Calculated properties

Ga-doped ZnTe (F-43m, 6.25% of Zn sites substituted, 1.1×10²¹ cm⁻³), periodic array of neutral dopants, at the undoped r2SCAN+rVV10 lattice, no spin-orbit coupling; r2SCAN (remark: not checked against measurements; its carriers are neither clearly free nor bound); computed mean energy of the majority-spin Ga s level in the gap (above the valence band edge): 1.59 eV; computed bottom of the majority-spin Ga s level in the gap (above the valence band edge): 1.33 eV; computed top of the majority-spin Ga s level in the gap (above the valence band edge): 1.68 eV; filling of the majority-spin Ga s level in the gap: 96 %; share on Ga of the majority-spin Ga s level in the gap: 30 %
amorphous In-Zn-O with In:Zn = 1:5, O atom (bonded to 1 In and 3 Zn at 1.88 to 2.30 Å), defect-free, quenched sample 3; LAK on r²SCAN geometries (remark: such values missed their lab check; a learned potential made the glass); quadrupole coupling C_Q of ¹⁷O: 2.87 MHz
theta-Al2O3, V_Al-Ca_Al complex, in the lowest form on its migration path; r2SCAN (remark: depends on the cell's size; a rival form or path lies close; an unsure charge correction; not checked against measurements); relaxation volume (charge -4, Fermi level at the valence band top): 12.6 Å³; relaxation volume (charge -4, Fermi level at the conduction band bottom): -16.2 Å³
homogeneous gas-phase protolytic reaction between Ga(C2H5)F2 and HF producing GaF3 and C2H6; PBE0-D3(BJ)//ωB97X-D3(BJ) (remark: the same calculation in ωB97M-V missed its lab check on activation energies); activation enthalpy at 298 K (from separated reactants, singlet path): 40.7 kJ/mol
gadolinium-doped ZrO2, antipolar orthorhombic phase (Pbca), 12.5% of cation sites doped, 3.12% of oxygen sites vacant as compensation, clamped to the polar phase's (001) plane at -2% biaxial strain, in its own lowest orientation, one quasi-random Zr28Gd4O62 cell; r²SCAN+rVV10 (remark: not checked against measurements); shortest edge of the pseudocubic cell: 5.008 Å; middle edge of the pseudocubic cell: 5.187 Å; longest edge of the pseudocubic cell: 5.311 Å
Be atom occupying an Ru site in amorphous Ru50Ti50, mean over sites; PBEsol on r²SCAN geometries (remark: the same calculation in r2SCAN missed its lab check; a learned potential made the glass; sites were chosen for an easy hop of the host's atom); activation energy of the vacancy hop relative to Ru's own (barrier difference less binding): 0.18 eV
homogeneous gas-phase protolytic reaction between SiHI(CH3)2 and HI producing SiHI2CH3 and CH4; ωB97X-D3(BJ); activation entropy at 298 K and 1 bar (from separated reactants, singlet path): -146.8 J/(mol K); zero-point contribution to the activation enthalpy (from separated reactants, singlet path): 8.5 kJ/mol
amorphous indium gallium zinc oxide with an atomic ratio of In:Ga:Zn = 3:1:1, O atom (bonded to 2 In and 1 Zn; 3.52 Å from the defect) at an O vacancy with one H 3.9 Å away (charge -1; as H on metal; the missing O was bonded to 2 In and 1 Zn; the metals nearest to the vacant site are Ga at 1.1 Å, Zn at 1.8 Å, Zn at 2.0 Å, In at 3.3 Å and Zn at 3.4 Å); r2SCAN (remark: such values missed their lab check; a learned potential made the glass; it may ionize in a larger cell; metals trap two of the electrons, and in HSE06 such forms are almost never as stable as charge +1); quadrupole coupling C_Q of ¹⁷O: 4.41 MHz; field-gradient asymmetry η: 0.34